{"compound": "zinc-blende CdTe", "space_group": "F-43m", "system": "vacancy of Cd next to a vacancy of Te, in its lowest form at each charge", "method": "DD-r²SCAN", "remark": "not checked against measurements", "P_min (q = 0), lowest principal value of the elastic dipole tensor Pij (P > 0 for expansion) [eV]": -1.9, "middle principal value of the elastic dipole tensor Pij at q = 0 (positive = expands the crystal) [eV]": -0.4, "maximum eigenvalue of the elastic dipole tensor Pij for q = 0 (positive = expansive) [eV]": -0.4}
{"compound": "corundum (aluminium oxide)", "system": "C substitutional on O complexed with a C substitutional on Al, ground-state structure at each charge state q", "method": "hybrid DFT (HSE06)", "remark": "the supercell may bias an open shell's anisotropy; not checked against measurements", "P_min (q = 0), lowest principal value of the elastic dipole tensor Pij (P > 0 for expansion) [eV]": -2.0, "middle principal value of the elastic dipole tensor Pij at q = 0 (positive = expands the crystal) [eV]": 2.1, "maximum eigenvalue of the elastic dipole tensor Pij for q = 0 (positive = expansive) [eV]": 13.7}
{"compound": "4H-carborundum", "system": "vanadium substitutional on Si complexed with a P substitutional on Si, ground-state structure at each charge state q", "method": "DFT (r2SCAN)", "remark": "the pair may not be bound; not checked against measurements", "lowest principal value of the elastic dipole tensor for q = +2, EF = E_VBM (positive = expansive) [eV]": -8.9, "P2 (principal elastic dipole components ordered P1 ≤ P2 ≤ P3, positive = expansive), q = +2, EF = E_VBM [eV]": 3.1, "largest eigenvalue of the defect force-dipole tensor at charge +2, with the Fermi level at the valence band edge (positive when the defect expands the lattice) [eV]": 5.7}
{"compound": "quartz (silicon dioxide)", "space_group": "P3₂21", "system": "S substitutional on O complexed with a S substitutional on O, ground-state structure at each charge state q", "method": "hybrid DFT (HSE06)", "remark": "depends on the cell's size; not checked against measurements", "lowest principal value of the elastic dipole tensor for q = +2, EF = E_VBM (positive = expansive) [eV]": -6.6, "P2 (principal elastic dipole components ordered P1 ≤ P2 ≤ P3, positive = expansive), q = +2, EF = E_VBM [eV]": 1.5, "largest eigenvalue of the defect force-dipole tensor at charge +2, with the Fermi level at the valence band edge (positive when the defect expands the lattice) [eV]": 11.4}
{"compound": "beta-Ga2O3", "space_group": "C2/m", "system": "Be on Ga's site next to C on O's site, in its lowest form at each charge", "method": "hybrid DFT (HSE06)", "remark": "not checked against measurements", "lowest principal value of the elastic dipole tensor for q = +3, EF = E_VBM (positive = expansive) [eV]": -2.9, "P2 (principal elastic dipole components ordered P1 ≤ P2 ≤ P3, positive = expansive), q = +3, EF = E_VBM [eV]": 6.3, "largest eigenvalue of the defect force-dipole tensor at charge +3, with the Fermi level at the valence band edge (positive when the defect expands the lattice) [eV]": 22.8}
{"compound": "Si (elemental silicon)", "system": "substitutional Pt complexed with substitutional C, ground-state structure at each charge state q", "method": "DFT (r2SCAN)", "lowest principal value of the elastic dipole tensor for q = -1, EF = E_VBM (positive = expansive) [eV]": -24.7, "P2 (principal elastic dipole components ordered P1 ≤ P2 ≤ P3, positive = expansive), q = -1, EF = E_VBM [eV]": -18.0, "largest eigenvalue of the defect force-dipole tensor at charge -1, with the Fermi level at the valence band edge (positive when the defect expands the lattice) [eV]": -7.1}
{"compound": "monoclinic zirconium oxide", "space_group": "P2₁/c", "system": "Ti substitutional on Zr complexed with a Sr substitutional on Zr, ground-state structure at each charge state q", "method": "DD-r²SCAN", "remark": "the pair may not be bound; the supercell may bias an open shell's anisotropy; not checked against measurements", "lowest principal value of the elastic dipole tensor for q = -3, EF = E_VBM (positive = expansive) [eV]": 11.0, "P2 (principal elastic dipole components ordered P1 ≤ P2 ≤ P3, positive = expansive), q = -3, EF = E_VBM [eV]": 12.9, "largest eigenvalue of the defect force-dipole tensor at charge -3, with the Fermi level at the valence band edge (positive when the defect expands the lattice) [eV]": 31.0}
{"compound": "cassiterite (stannic oxide)", "system": "Al substitutional on Sn complexed with an Al substitutional on Sn, ground-state structure at each charge state q", "method": "DD-r²SCAN", "remark": "the supercell may bias an open shell's anisotropy; not checked against measurements", "lowest principal value of the elastic dipole tensor for q = -1, EF = E_VBM (positive = expansive) [eV]": -27.5, "P2 (principal elastic dipole components ordered P1 ≤ P2 ≤ P3, positive = expansive), q = -1, EF = E_VBM [eV]": -22.7, "largest eigenvalue of the defect force-dipole tensor at charge -1, with the Fermi level at the valence band edge (positive when the defect expands the lattice) [eV]": -11.9}
{"compound": "HfSiO4", "space_group": "I41/amd", "system": "B on Si's site next to P on Si's site, in its lowest form at each charge", "method": "HSEsol", "remark": "the supercell may bias an open shell's anisotropy; not checked against measurements", "lowest principal value of the elastic dipole tensor for q = +1, EF = E_VBM (positive = expansive) [eV]": -20.9, "P2 (principal elastic dipole components ordered P1 ≤ P2 ≤ P3, positive = expansive), q = +1, EF = E_VBM [eV]": -11.7, "largest eigenvalue of the defect force-dipole tensor at charge +1, with the Fermi level at the valence band edge (positive when the defect expands the lattice) [eV]": -6.0}
{"compound": "GaN (gallium(III) nitride)", "system": "missing Ga atom complexed with a Mn substitutional on Ga, ground-state structure at each charge state q", "method": "DD-r²SCAN", "remark": "the spin is unsure; not checked against measurements", "lowest principal value of the elastic dipole tensor for q = -1, EF = E_VBM (positive = expansive) [eV]": -0.8, "P2 (principal elastic dipole components ordered P1 ≤ P2 ≤ P3, positive = expansive), q = -1, EF = E_VBM [eV]": 3.7, "largest eigenvalue of the defect force-dipole tensor at charge -1, with the Fermi level at the valence band edge (positive when the defect expands the lattice) [eV]": 7.5}
{"compound": "GaP (gallium(III) phosphide)", "system": "O substitutional on P complexed with a Cd substitutional on Ga, ground-state structure at each charge state q", "method": "DFT (r2SCAN)", "remark": "not checked against measurements", "lowest principal value of the elastic dipole tensor for q = -2, EF = E_VBM (positive = expansive) [eV]": -8.1, "P2 (principal elastic dipole components ordered P1 ≤ P2 ≤ P3, positive = expansive), q = -2, EF = E_VBM [eV]": -5.5, "largest eigenvalue of the defect force-dipole tensor at charge -2, with the Fermi level at the valence band edge (positive when the defect expands the lattice) [eV]": 5.7}
{"compound": "hexagonal lanthanum(III) oxide", "space_group": "P-3m1", "system": "Ta interstitial, lowest-energy state along the hop path", "method": "DFT (r2SCAN)", "remark": "a rival form or path lies close; the supercell may bias an open shell's anisotropy; not checked against measurements", "lowest principal value of the elastic dipole tensor for q = +2, EF = E_VBM (positive = expansive) [eV]": 3.8, "P2 (principal elastic dipole components ordered P1 ≤ P2 ≤ P3, positive = expansive), q = +2, EF = E_VBM [eV]": 3.8, "largest eigenvalue of the defect force-dipole tensor at charge +2, with the Fermi level at the valence band edge (positive when the defect expands the lattice) [eV]": 18.1}